Simulation summary

PBEsol on HSE06 geometries run on ZnO, Cu_Zn center, charge +1, spin 1, about C1 symmetry, nucleus: Cu with 4 O at 1.88 to 1.91 Å, part of the defect and with the most spin (remark: transition-metal guests' couplings missed their lab check; the orbital term is left out, and may be large) finished: dipolar ⁶³Cu hyperfine coupling A_dip (A∥ = A_iso + 2A_dip) = -37.1 MHz
ωB97M-V//r²SCAN+rVV10 run on amorphous Al2O3 with 7.2 OH per nm², reaction acetone → acetone* (bound by its C and its O), 1.11 nm² cell (remark: not checked against measurements; one patch of a glass that a learned potential made; the slab has a lower form) finished: ΔE, separated reactants → adsorbed products, annealed surface = -0.83 eV
ωB97M-V/SMD//B3LYP-D4 run on second transition state in the aqueous cleavage of the Si-O bond of Si(NH2)(OH)2-OSiH3 (a cluster model of silicon oxynitride) by HF2⁻, 3 further explicit waters, etchant at 1 mol/L, associative path; at this point: Si-F forms finished: bond order (Wiberg) of the Si–O linkage to the departing fragment = 0.61, net atomic charge of the silicon centre from intrinsic atomic orbitals = 1.90 e, IAO charge q(O) of the leaving atom = -1.04 e, forming-bond Si–F Wiberg index = 0.08
HSE06-D3(BJ)//r²SCAN+rVV10 run on methylated a-SiO2 representing SiOCH, with surface densities of 2.8 nm⁻² for Si-CH3 and 1.4 nm⁻² for OH, reaction C5HF6O2* + H* → Hhfac at a full inhibitor layer of hexafluoroacetylacetone (enol) (bound by Hhfac + OH* → C5HO2F6* + H2O; 0.7 per nm²), A = 1.45 nm² per cell (remark: r2SCAN+rVV10 missed its lab check on layers' densities and losses; from a constrained structure, not a true saddle; one patch of a glass that a learned potential made; the products lie above the transition state; the saddle may be that of another motion; the slab may have a lower form) finished: ΔE‡ = 3.96 eV
DD-PBE0 run on an O vacancy holding two H in amorphous In-Ga oxide (In:Ga = 2:1), mean over sites (remark: a learned potential made the glass; not checked against measurements) finished: E_CBM - E(+2/0) = -0.58 eV, (+2/0) charge transition level below the conduction band minimum, after any downhill hop in each charge state = -0.55 eV
TASK on r²SCAN geometries run on Si3Ge (P-4m2) with Bi on 4.17% of the Si sites (1.5×10²¹ cm⁻³), ordered alloy, periodic array of neutral dopants, site beside 2 Si and 2 Ge, at the undoped r2SCAN lattice, site symmetry mm2, no spin-orbit coupling (remark: the same calculation in HSE06 missed its lab check; another form is close in energy, and other methods may prefer it; the sampled k-points may miss some valleys) finished: E_F − E_V = 1.226 eV, optical effective mass of electrons m*_opt = 0.473 m0, plasma energy E_p without background dielectric screening = 2.10 eV
binary-encounter-Bethe (BEB) theory on Hartree-Fock orbitals with an ωB97M-V threshold run on gaseous Ta(NtBu)(OH)3, name: (tert-butylimido)trihydroxotantalum (remark: not checked against measurements; Hartree-Fock's electronic state may differ from DFT's) finished: electron-impact total ionization cross section (TICS) at 10 eV = 0.305 Å², electron-impact total ionization cross section (TICS) at 12 eV = 0.902 Å², electron-impact total ionization cross section (TICS) at 15 eV = 2.32 Å², electron-impact total ionization cross section (TICS) at 20 eV = 6.70 Å², electron-impact total ionization cross section (TICS) at 30 eV = 13.6 Å², electron-impact total ionization cross section (TICS) at 50 eV = 19.7 Å²
rev-vdW-DF2 run on reaction Ti(Cp)* + H* → Ti* + CpH* on Al-terminated Al3Ti(110) (remark: this method missed its lab check; the saddle is only one stage's, and another may be higher; DFT didn't follow the whole path) finished: activation barrier from reactants adsorbed at infinite separation = 2.85 eV
hybrid DFT (HSE06) run on Si2ON2 (space group Cmc21), As on N's site finished: nearest-neighbor As-N distance (charge state +2) = 2.17 Å, As displacement from the ideal lattice site, charge state +2 = 1.45 Å, nearest-neighbor As-Si distance (charge state +1) = 2.20 Å, As displacement from the ideal lattice site, charge state +1 = 0.82 Å, nearest-neighbor As-Si distance (charge state 0) = 2.20 Å, As displacement from the ideal lattice site, charge state 0 = 1.11 Å
BEEF-vdW on rev-vdW-DF2 geometries run on bare Mo(110), ordered monolayer of the carboxylic acid C12H24O2 (R-COOH → RCOO* + ½ H2, R = undecyl), 3.58 molecules per nm², 1 per cell (remark: not checked against measurements; a carboxylate has bent over, and binds through its carbon too) finished: per-molecule reaction energy ΔE_r (from the uncoated surface and gaseous reactant, ΔE_r < 0 favorable) = -2.50 eV
rev-vdW-DF2 run on CH3C(C)CH(ads) → CH3C(C)C(ads) + H(ads) on the Ru(0001) surface (remark: not checked against measurements) finished: energy change of the surface reaction, each species adsorbed on its own = 0.07 eV
rev-vdW-DF2 run on layer of atomically adsorbed bromine on the (131) face of C54 TiSi2 terminated by Si and Ti (indexed with a < b < c), in-plane cell area 1.11 nm² finished: Φ(θ = 4.5 nm⁻²) = 5.46 eV, adsorbate Bader charge, averaged over the adlayer, at 4.5 adsorbates/nm² = -0.49 e, Φ(θ = 5.4 nm⁻²) = 5.40 eV, adsorbate Bader charge, averaged over the adlayer, at 5.4 adsorbates/nm² = -0.49 e, Φ(θ = 7.2 nm⁻²) = 5.39 eV, adsorbate Bader charge, averaged over the adlayer, at 7.2 adsorbates/nm² = -0.51 e
scalar-relativistic Hartree-Fock run on isolated neutral Br–Cd diatomic system, lowest electronic state found, head-on collision, vs. center-of-mass energy (remark: not checked against measurements) finished: closest-approach distance at 1000 eV = 0.663 Å, closest-approach distance at 3000 eV = 0.4697 Å
DLPNO-CCSD(T)/CBS//B3LYP-D4 plus ωB97M-V/SMD solvation with no outer waters and a literature proton hydration energy run on acid dissociation [WO3(H3SiO4)]⁻ ⇌ [WO3(H2SiO4)]²⁻ + H⁺ in aqueous solution, ligand, in any protonation state: silicate (remark: the same calculation in ωB97M-V/SMD missed its lab check; the method's mean absolute error on like measurements is 4.4 log units) finished: acid dissociation constant (pKa) at 25 °C = 15.7
ωB97M-V//ωB97X-D3(BJ) run on gas-phase dissociation HfMe(NMe2)2⁻ → Hf(NMe2)2⁻ + CH3 (remark: not checked against measurements) finished: D(0 K) = 3.17 eV
RPBE on r²SCAN geometries run on NbN (space group P-6m2), Co_Nb center, chemical-potential range limited by precipitation of the pure elements or by vacancies forming spontaneously, without other compounds as competing phases (remark: not checked against measurements) finished: solution energy of Co under Nb-rich conditions, relative to bulk Co = 3.24 eV, solution energy of Co under N-rich conditions, relative to bulk Co = 1.33 eV
ωB97M-V//ωB97X-D3(BJ) run on gas-phase dissociative electron attachment e⁻ + AlMe2Et → AlMeEt + CH3⁻ (remark: not checked against measurements) finished: 0 K thermochemical threshold energy = 3.56 eV
CCSD(T)//ωB97X-D3(BJ) run on gas-phase ion-pair formation e⁻ + Si(SiMe3)Cl2 → SiCl2⁻ + SiMe3⁺ + e⁻ (remark: not checked against measurements) finished: 0 K thermochemical threshold energy = 6.86 eV
r²SCAN ΔSCF on r²SCAN+rVV10 geometries run on clean (010)-oriented NiSi surface (Pnma convention, b shorter than a and c), N atom (bonded to 2 C and Si, and to Si of the surface) of intact adsorbed SiH3(NiPr2), adsorption density 0.89 nm⁻² (remark: its lab check passed, but had no case like this; the thin slab distorts; the surface is metastable, as it has a lower form) finished: BE(N 1s) relative to the Fermi edge with single-line experimental calibration = 399.34 eV
one-shot HSE06 on r²SCAN+rVV10 orbitals and geometries run on slab model of the orthorhombic Pca21 HfO2 (001) surface (free-standing, 6 cation layers), polar axis along c, 2 H2O adsorbed on each surface and 1 H⁺ transferred from the positive to the negative surface per 26 Å² cell (remark: not checked against measurements) finished: surface energy (mean of both faces, relative to the crystal and free H2O at 0 K) = -0.10 J/m^2, energy with respect to the bulk monoclinic (P21/c) phase and isolated H2O at 0 K = 45.7 meV per cation, energy of the parent bulk crystal relative to the bulk monoclinic (P21/c) phase = 71.9 meV per cation
ωB97M-V/C-PCM//B3LYP-D4 run on breaking of the Si-N bond by HF2⁻(aq) in SiN_x modeled as the cluster Si(NHSiH3)2(OH)-NHSiH3, with 3 extra explicit water molecules and 1 M etchant, via an associative route (remark: this method missed its lab check) finished: Gibbs free energy of the reactant complex relative to the separated reactants at 25 °C = 20.5 kJ mol⁻¹, Gibbs free energy of the first transition state (Si-F bond formation) relative to the separated reactants at 25 °C = 60.6 kJ mol⁻¹, ΔG of the first intermediate (adduct) vs. separated reactants at 25 °C = 27.3 kJ mol⁻¹, G(TS2, 2 H transfers) − G(separated reactants) at 25 °C = 54.8 kJ mol⁻¹, ΔG(IM2) relative to isolated reactants (adduct, T = 25 °C) = 7.1 kJ mol⁻¹, Gibbs free energy of TS3 (Si-N bond cleavage) relative to the separated reactants at 25 °C = 12.0 kJ mol⁻¹
HSE06 on r²SCAN+rVV10 geometries run on Sc-doped polar orthorhombic Hf0.5Zr0.5O2 (Pca2₁) with Sc on 6.25% of cation sites and charge-compensating vacancies on 1.56% of O sites, biaxially strained (-2%) (001) film, single Hf15Zr15Sc2O63 SQS, coherent polarization reversal through the tetragonal structure finished: computed energy band gap (at the transition state) = 5.49 eV
TASK run on Si substituting for C close to the interface of SiO2 with the polar 4H-SiC surfaces, 4H-SiC(0001)/SiO2, Si face, interface 1, 6.4 Å inside the SiC, site coordination 4 Si (remark: one site in one model; the same calculation in HSE06 missed its lab check) finished: E_t − E_v (+1/0), 4H-SiC = 0.10 eV
harmonic transition-state theory on RPBE//rev-vdW-DF2 run on reaction Si2H6* + Cl* → SiH3SiH2* + HCl* on Rh(111) precovered with 6.0 Cl per nm², in-plane cell area 1.01 nm² (remark: it may split as it lands; the path may rise further; only an estimate, as no saddle converged) finished: 200 °C forward rate constant per site at unit coverages, log10(k/s⁻¹) = 2.8, 300 °C forward rate constant per site at unit coverages, log10(k/s⁻¹) = 4.2, 400 °C forward rate constant per site at unit coverages, log10(k/s⁻¹) = 5.2